Calculated properties

Formula	Symmetry	Case	Functional	Remark	Result
interstitial H in a non-crystalline In-Ga-Zn mixed oxide (In:Ga:Zn = 2:1:2 by moles of metal)	-	161-atom cell, configuration 5	r2SCAN + transition-state theory	a learned potential made the glass; the activation energy is too high, to judge by measurements	activation energy of the defect's diffusivity (charge +1, 100 to 400 °C) 1.42 eV; log10 of the diffusivity's Arrhenius prefactor in cm²/s (charge +1, 100 to 400 °C) -1.6
Al0.83Sc0.17N (wurtzite), Lu content 4.17% of cation sites	-	stress-free, Al38Sc8Lu2N48 SQS supercell, one configuration	hybrid DFT (HSE06)	the same calculation in r2SCAN+rVV10 missed its lab check	electromechanical coupling kt² 13.1 %
methylated amorphous SiO2 with 2.8 Si-CH3/nm² and 1.4 OH/nm² (model of SiOCH)	-	reaction Ru(tmm)(CO)3 → Ru(tmm)(CO)2* + CO (Ru(tmm)(CO)3 = tricarbonyl(trimethylenemethane)ruthenium) at a full inhibitor layer of pivalic acid (bound by tBuCOOH + OH* → C5H9O2* + H2O; 0.7 per nm²), 1.45 nm² supercell, gas pressure 10 Pa	transition-state theory on HSE06-D3(BJ)//r2SCAN+rVV10	not checked against measurements; a spectator ligand has slipped on or left its metal; from a constrained structure, not a true saddle; one patch of a glass that a learned potential made; the constraint may raise the top; the slab may have a lower form; the true top may be higher; with estimated vibrations	log10 of the rate constant of the reaction from the adsorbed state in s⁻¹ (250 °C) -9.8
Zn-doped polar orthorhombic Hf0.5Zr0.5O2 (Pca2₁) with Zn on 3.12% of cation sites and charge-compensating vacancies on 1.56% of O sites	-	mechanically free, single Zr16Hf15ZnO63 SQS, monodomain, long axis as 1, polarization as 3, sign of P taken from the fluorite reference	r2SCAN+rVV10	not checked against measurements	piezoelectric constant d33 -2.0 pm/V; piezoelectric constant d31 -2.5 pm/V; piezoelectric constant d32 -2.8 pm/V; piezoelectric constant d15 -2.5 pm/V; piezoelectric constant d24 7.7 pm/V; piezoelectric constant d33,f of a clamped film (along c) -3.61 pm/V
the aqueous cleavage of the B-N bond of B(OH)2-NHBH2 (a cluster model of boron nitride) by H3PO4	-	3 further explicit waters, etchant at 1 mol/L, associative path	ωB97M-V/SMD//B3LYP-D4	this method missed its lab check	gas-phase electronic part of the Gibbs energy barrier at 25 °C 19.5 kJ/mol; continuum solvation part of the Gibbs energy barrier at 25 °C 15.2 kJ/mol; zero-point part of the Gibbs energy barrier at 25 °C -1.3 kJ/mol; thermal enthalpy part of the Gibbs energy barrier at 25 °C -4.9 kJ/mol; entropic (-TΔS) part of the Gibbs energy barrier at 25 °C 62.7 kJ/mol
reaction IrCl3* + Zn* → IrCl2* + ZnCl* on the Ir(111) surface	-	-	rev-vdW-DF2	the saddle is only one stage's, and another may be higher; DFT didn't follow the whole path	Ir-Cl distance in the transition state (breaking bond) 2.31 Å; Cl-Zn distance in the transition state (forming bond) 3.57 Å; magnitude of the transition state's imaginary frequency (rigid slab) 58 cm-1; net Bader charge on the adsorbate in the transition state -0.05 e; zero-point correction to the forward barrier -0.01 eV
gaseous NbF5⁻	-	doublet, anion of: niobium pentafluoride	ωB97X-D3(BJ)	-	zero-point energy 0.249 eV; lowest harmonic wavenumber 69 cm-1; highest harmonic wavenumber 646 cm-1
fluorinated rutile SnO2(110), with 9.3 F per nm²	-	reaction Sn* + 4 F* + HCOOH(g) → Sn vacancy + SnF3(HCOO)(g) + HF(g) at a top Sn atom (originally bonded to 5 O and 1 F), 1.29 nm² cell	ωB97M-V//r2SCAN+rVV10	r2SCAN+rVV10 missed its lab check on which materials etch; sensitive to the slab's thickness	overall reaction energy per atom removed 5.80 eV
isolated slab with 8 metal-atom layers built from bulk ferroelectric Pca21 HfO2 in the (111) orientation	-	bare slab, in-plane cell relaxed, areas taken before relaxation, polar axis [001]	r2SCAN on r2SCAN+rVV10 geometries	not checked against measurements; includes the effect of the field from its faces' net charge	excess energy per surface area (mean of both faces, relative to the crystal) 1.607 J/m²; energy relative to the bulk monoclinic (P21/c) phase 343.3 meV per cation
gaseous InMe3(OH2)	-	name: aquatrimethylindium	ωB97M-V//ωB97X-D3(BJ)	-	C 2p share of the orbital emptied by vertical ionization 76 %; In 5p share of the orbital emptied by vertical ionization 10 %; H 1s share of the orbital emptied by vertical ionization 5 %; C 2s share of the orbital emptied by vertical ionization 4 %; root-mean-square radius of the orbital emptied by vertical ionization 2.0 Å
amorphous oxide with a metal composition of In:Ga:Zn = 2:1:3	-	In atom (bonded to 6 O; 2.74 Å from the defect) (the higher in coupling of 2 such) at interstitial H (charge -1; as a hydroxyl; nearest metals Zn at 2.4 Å, Ga at 2.5 Å, In at 2.7 Å, In at 2.7 Å and In at 2.7 Å)	HSE06 on r2SCAN geometries	such values missed their lab check, which had only other elements; a learned potential made the glass; metals trap two of the electrons, and in HSE06 such forms are almost never as stable as charge +1; includes a lasting rearrangement of the glass	quadrupole coupling C_Q of ¹¹⁵In 124 MHz
isolated ruthenium atom on a free-standing hexagonal BN monolayer with a single boron vacancy	-	at its adsorption site	r2SCAN+rVV10	-	Bader charge of Ru 1.05 e; Hirshfeld moment of Ru 0.83 μB; net spin moment 1 μB; shortest Ru-N distance 1.90 Å
InGaZnO4	P2/m	interstitial F next to interstitial H, Ga and Zn ordered in rows, charge 0, atom: Ga with 5 O at 1.90 to 2.08 Å and 1 F at 1.93 Å, 1.9 Å from the defect	r2SCAN ΔSCF	such values missed their lab check, which had only other elements	core-level Ga 2p binding-energy shift (relative to the perfect crystal) -0.04 eV; initial-state part of the Ga 2p shift (relative to the perfect crystal) -0.15 eV; final-state (screening) part of the Ga 2p shift (relative to the perfect crystal) 0.11 eV
Cu2As	P4/nmm	-	TASK	not checked against measurements	product ρλ of resistivity and mean free path (constant mean free path, along a) 9.37 ×10⁻¹⁶ Ω m²; product ρλ of resistivity and mean free path (constant mean free path, along c) 13.8 ×10⁻¹⁶ Ω m²; product ρλ of resistivity and mean free path (constant mean free path, averaged over directions) 10.5 ×10⁻¹⁶ Ω m²
gaseous GeMe(NH2)	-	name: amido(methyl)germanium	ωB97X-D3(BJ)	-	Hirshfeld charge on the Ge atom 0.23 e; Hirshfeld charge on the methyl ligand -0.14 e; Hirshfeld charge on the amido ligand -0.09 e
(2×1) phase of H-covered Si(001)	-	reaction SnCl4(g) + H* → SnCl3* + HCl(g) (exchange with a surface group; the two bonds swap partners) at a surface Ge atom next to Si, in-plane supercell area 2.36 nm²	HSE06-D3(BJ)//r2SCAN+rVV10	not checked against measurements; a lower path may exist	activation barrier (from the adsorbed state) 1.28 eV; transition-state energy (relative to the separated reactants) 0.72 eV; reverse barrier (from the adsorbed products) 1.80 eV; overall barrier (largest rise from any state to a later one, desorption included) 1.28 eV